Computed values

Q: What does DFT-HSE06 give for the Mg_Al–Y_Al center in alpha-Al2O3 (#167) (charge 0, spin 1/2, about C1 symmetry, nucleus: O with 3 Al at 1.87 to 1.97 Å and 1 Mg at 2.30 Å, with the most spin)?
A: The ¹⁷O principal hyperfine coupling constant (smallest in magnitude) is 46.3 MHz, the ¹⁷O HFC principal value Aii (second largest in magnitude) is 46.6 MHz, the principal component of A(¹⁷O) with the largest absolute value is -248 MHz and the core correction A1c to the ¹⁷O Fermi-contact hyperfine coupling is 82.6 MHz.

Q: What does rev-vdW-DF2 give for the band of the Si-O stretch of OH bonded to Ru and Si (one mode per cell) at the reacting site after the step O-Ru(C5H5)* + H2O → O-Ru(OH)* + CpH (earlier: RuCp2 binds at O-H and loses Cp as CpH) on α-cristobalite SiO2(101) with 4.9 single silanols per nm² (1.6 nm² cell) (remark: such values missed their lab check in r2SCAN+rVV10; the product may have lower forms)?
A: The harmonic vibrational frequency is 812 cm-1.

Q: What does DFT-PBEsol give for a 2-atom Bi cluster on W(110), with half a layer of O in threefold hollows (2×1) (lowest form found, unreacted with the surface) (remark: the same calculation in r2SCAN+rVV10 missed its lab check)?
A: The energy gain per atom on clustering of isolated adatoms (positive if clustering is favorable) is -0.03 eV, the adatom detachment energy (one atom, final state an isolated adatom) is -0.05 eV and the Eb = (E_slab + n E_atom − E_cluster/slab)/n is 3.32 eV.

Q: What does harmonic transition-state theory on r²SCAN+rVV10//rev-vdW-DF2 give for H transfer to the surface (Ta(CH3)3Cl2* → Ta(CH2)(CH3)2Cl2* + H*) on the Al-terminated Al3Ta(110) slab with a preadsorbed Ta layer of 17.9 atoms nm⁻² (in-plane cell area 1.4 nm²) (remark: the same calculation in rev-vdW-DF2 missed its lab check on clean surfaces' barriers; may be too fast, as any rise to the separated fragments isn't counted)?
A: The log10 of the reaction probability per incident gas molecule at 300 °C is 0.0.

Q: What does r²SCAN+rVV10 give for the band of the skeletal bend at Si bonded to two C, N and O (2 modes per cell) at the reacting site after the step O-H* + SiMe2(NMe2)2 → O-SiMe2(NMe2)* + HNMe2 on hydroxylated (-111) face of monoclinic-phase HfO2 with singly coordinated OH at 2.3 nm⁻² and bridging OH at 2.3 nm⁻² (in-plane cell area of 1.3 nm²) (remark: such values missed their lab check in r2SCAN+rVV10; the product may have lower forms; less sure, as it couples to atoms that were held)?
A: The harmonic vibrational frequency (intensity-weighted average) is 367 cm-1 and the harmonic vibrational frequency upon H-to-D isotopic substitution is 335 cm-1.

Q: What does optB86b-vdW give for a bilayer of H-MoSTe (Te-Mo-S from the bottom) on H-MoSTe (S-Mo-Te from the bottom) in AbA BcB stacking (sites lettered from the bottom, anions in capitals) (remark: not checked against measurements; sensitive to the choice of valence shells)?
A: The van der Waals gap (distance between facing atomic planes) is 3.607 angstrom.

Task: estimate the HSE06 on r²SCAN geometries result for an O atom (bonded to 1 Ga and 2 Zn; to 2 Ga and 1 Zn without the defect; 3.69 Å from the defect) at interstitial H (charge -1; as a hydroxyl; nearest metals Ga at 2.4 Å, Zn at 2.5 Å, Zn at 2.5 Å, Ga at 2.8 Å and Ga at 3.0 Å) in amorphous Ga-Zn-O with Ga:Zn = 1:1 (remark: such values missed their lab check; a learned potential made the glass; metals trap two of the electrons).
Answer: C_Q (e²qQ/h) of ¹⁷O -3.47 MHz

Q: What does transition-state theory with Eckart tunneling on CCSD(T)//ωB97X-D3(BJ) give for the gas-phase protolysis MoOCl3 + HCOOH → MoO(HCOO)Cl2 + HCl (remark: the same calculation in ωB97M-V missed its lab check on rates; overstated, as the saddle lies below the reactants; its basis overbinds saddles with such heavy atoms, so the barrier is probably too low)?
A: The log10 of the bimolecular rate constant in cm³/(molecule·s) at 100 °C (high-pressure limit) is -14.4, the log10 of the bimolecular rate constant in cm³/(molecule·s) at 200 °C (high-pressure limit) is -14.5, the log10 of the bimolecular rate constant in cm³/(molecule·s) at 300 °C (high-pressure limit) is -14.6 and the log10 of the bimolecular rate constant in cm³/(molecule·s) at 400 °C (high-pressure limit) is -14.6.

Q: What does r²SCAN+rVV10 give for a single boron atom on a pristine suspended single-layer 1H-WSe2 membrane (remark: r2SCAN+rVV10 missed the one such barrier measured; bonds of the sheet break open; a lower site may be missing; the top is no saddle, but the path's highest minimum; only between two bound sites, not for getting free)?
A: The activation energy for passage through the sheet from the lowest-energy site is 1.17 eV.

Q: What does r²SCAN+rVV10 give for the etch step *OH + *OH → *O + H2O(g) (H2O forming from OH and a neighbouring OH; once the site has reacted with 2 HCl) on bare tetragonal SrTiO3(001), TiO2-ended (1.21 nm² cell) (remark: the initial surface may have a lower form)?
A: The zero-point-energy contribution to the activation barrier is -0.08 eV and the ZPE correction to the reaction energy toward the non-interacting products is -0.11 eV.

Task: estimate the rev-vdW-DF2 result for decomposition of surface-bound Ni(PF3) to Ni* and PF3* on Al-terminated NiAl (100) (remark: this method missed its lab check; only an estimate, as no saddle converged).
Answer: activation barrier relative to the adsorbed reactant 1.15 eV

Task: estimate the ωB97X-D3(BJ) result for the complex of Sc(N(CH3)2)2(NH2NH) with HN(CH3)2 formed in the gas-phase protolysis of Sc(N(CH3)2)3 by N2H4 (singlet state).
Answer: H-N bond distance (bond that forms during the reaction) 1.02 angstrom and MBO of the H–N bond that forms in the reaction 0.94

Q: What does r²SCAN-D4/SMD//B3LYP-D4 give for the aqueous H2O2 etch step on an oxidized Ge nitride surface (cluster GeF3-NH2, Ge-N bond broken, O-O bond kept) (extra explicit waters: 3, etchant: 1 M, mechanism: associative) (remark: this method missed its lab check; no saddle was found, so a constrained structure stands in for it)?
A: The ΔG‡(TS1) vs. separated reactants (Ge–O formation, 25 °C) is 27.5 kJ mol⁻¹.

Task: estimate the harmonic transition-state theory on r²SCAN+rVV10//rev-vdW-DF2 result for the reaction CHCHCHC* → CHCHCC* + H* on Al/Cu-terminated η2-CuAl(001) (axes b < c < a) (remark: the same calculation in rev-vdW-DF2 missed its lab check on barriers).
Answer: log10(k1/s⁻¹), forward step, T = 200 °C -4.1, log10(k1/s⁻¹), forward step, T = 300 °C -1.2, log10(k1/s⁻¹), forward step, T = 400 °C 0.9 and base-10 logarithm of the per-site reverse rate constant in s⁻¹ at 300 °C and unit coverages 4.4

Q: What does harmonic transition-state theory on r²SCAN+rVV10//rev-vdW-DF2 give for SiH3CH3* dissociation to SiH2CH3* + H* over Cl-precovered (10.3 nm⁻²), Si-terminated C54-TiSi2(111) (in-plane cell area 1.36 nm²) (remark: the same calculation in rev-vdW-DF2 missed its lab check on clean surfaces' barriers; the surface itself rearranges; the layer rearranges into a lower form than its reference; the layer has a lower arrangement that the search missed; the barrier may be too high, as the path starts above the reactants' lowest state; counts from the reactant's rearranged layer; the top may be too high, as its layer is in a higher form than the reactant's; may include a further rebuilding of the surface)?
A: The log10(k1/s⁻¹), forward step, T = 200 °C is -5.6, the log10(k1/s⁻¹), forward step, T = 300 °C is -2.7 and the log10(k1/s⁻¹), forward step, T = 400 °C is -0.7.

Task: estimate the DFT-r2SCAN result for the C_B–O_N center in c-BN (most stable configuration of each charge state) (remark: not checked against measurements).
Answer: defect relaxation volume in charge state +1 at EF = E_VBM 1.3 Å^3, relaxation volume in charge state +1 with the Fermi level at the conduction band minimum 1.8 Å^3, biaxial strain coefficient of the formation energy ((001) plane, tensile strain positive) in charge state +1, Fermi energy at the valence-band maximum -49 meV/%, lowest slope of formation energy vs. tensile strain among defect orientations, uniaxial stress along [110], charge +1, Fermi level at the valence band maximum -102 meV/% and maximum strain derivative of the defect formation energy over orientations, uniaxial tension along [110], charge state +1, Fermi level at the VBM 53 meV/%

Task: estimate the DFT-r2SCAN result for the C_N–Va_N center in β-Si3N4 (N sites with 3 Si ligands, mean bond length 1.74 Å, and 3 Si ligands, mean bond length 1.74 Å, net spin moment 0 μB when the charge is -2 and 1 μB when it is -3) (remark: the pair isn't bound at some charges; this method missed its lab check).
Answer: trap level Et − Ev (−2/−3) 4.87 eV and trap depth Ec − Et (−2/−3) 0.11 eV

Q: What does HISS give for H at an interstitial site in amorphous Ga-Sn oxide (Ga:Sn = 1:1 at. ratio) (remark: a learned potential made the glass; not checked against measurements; some of its traps are shallow in r2SCAN, and may ionise in a larger cell)?
A: The site-to-site standard deviation of the energy difference between the OH configuration with two adjacent trapped electrons and the hydride configuration (q = -1) is 0.50 eV.

Q: What does DFT-r2SCAN give for cubic BAs (#216) ([111] compression with full transverse and shear relaxation)?
A: The strain energy at 12% compressive strain is 250.5 meV atom⁻¹, the strain energy at 14% compressive strain is 348.7 meV atom⁻¹, the strain energy at 16% compressive strain is 464.7 meV atom⁻¹, the strain energy at 18% compressive strain is 598.4 meV atom⁻¹, the strain energy at 20% compressive strain is 749.5 meV atom⁻¹ and the strain energy at 22% compressive strain is 916.9 meV atom⁻¹.

Task: estimate the DFT-r2SCAN result for a metal with a share of the trapped electrons at an O vacancy holding one H (charge -1; with two electrons trapped on metals) in amorphous In-Ga-Zn oxide (In:Ga:Zn = 3:1:1) (remark: such values missed their lab check; a learned potential made the glass; most sites may ionize in a larger cell; some sites aren't minima in HSE06; some sites include a lasting rearrangement of the glass; most sites are probably less stable than at charge +1).
Answer: mean absolute ⁷¹Ga NQCC (C_Q) across 14 sites where that atom is Ga 18.8 MHz, minimum magnitude of C_Q(⁷¹Ga) over 14 such Ga sites 10.1 MHz, maximum magnitude of C_Q(⁷¹Ga) over 14 such Ga sites 35.6 MHz and std. dev. (1σ) of abs(C_Q) for ⁷¹Ga over 14 sites where the atom is Ga 6.9 MHz

Q: What does DFT-HSE06 give for the Ge_Y–Zr_Y center in bixbyite Y2O3 (charge state +1, total spin 1/2, Y sites with CN = 6 (avg. Y–O 2.28 Å) and CN = 6 (avg. 2.28 Å), point group ≈ C1) (remark: this charge is never the stable one)?
A: The N↑ − N↓ summed over all Ge atoms is 0.48 electrons, the N↑ − N↓ summed over all O atoms is 0.49 electrons, the N↑ − N↓ summed over all Y atoms is 0.03 electrons and the N↑ − N↓ summed over all Zr atoms is 0.01 electrons.

Q: What does B3LYP-D4/C-PCM with no outer waters give for [Pd(C5H7O2)(OH)(H2O)] in water (square planar, singlet, ligand bound by 2 carbonyl O; ligand, in any protonation state: acetylacetonate)?
A: The shortest bond length from Pd to the ligand's carbonyl O is 1.983 Å, the longest bond length from Pd to the ligand's carbonyl O is 2.012 Å, the Pd–OH distance is 1.990 angstrom and the bond length R(Pd–OH₂) is 2.101 angstrom.

Q: What does B2GP-PLYP-D3(BJ)//ωB97X-D3(BJ) give for gaseous MnCp(C2H4)(CO)2⁻ (doublet, in loosely held pieces, anion of: dicarbonyl(cyclopentadienyl)(ethylene)manganese) (remark: spin-contaminated)?
A: The electronic energy difference E(quartet) − E(doublet) is 0.86 eV.

Q: What does DFT-r2SCAN give for an O vacancy with added 2 H near the interface of Hf0.5Zr0.5O2/SiO2 on Si(001) (0.1 Å into the amorphous SiO2 from interface 2, the first interface of SiO2 with Hf0.5Zr0.5O2) (remark: one site in one model; this method missed its lab check)?
A: The silicon-hydrogen bond length, charge state 0 is 1.490 angstrom, the harmonic Si–H stretching wavenumber in charge state 0 is 2142 cm-1, the Si-H stretching-mode wavenumber including anharmonicity, charge state 0 is 2069 cm-1, the harmonic ν(Si-D) at q = 0 is 1541 cm-1 and the Si-D local vibrational mode (LVM) frequency with anharmonic correction, charge state 0 is 1503 cm-1.